Q: What does PBE give for K3TbSe3 [R3m]?
A: The density is 3.46 g/cm³.

Q: What does PBE give for CsLiMnP2 [I-4m2]?
A: The volume is 23.9 Å³/atom.